First-principles data

In experiments on Sc2S3 (Fddd), the band gap is 2.78 eV. Sc2S3 (P-3m1) was studied in r2SCAN+D3(BJ), where its calculated band gap Eg equals 1.89 eV.
RbBa2TaO5 (Immm) was studied in r²SCAN, where its calculated band gap Eg equals 3.76 eV.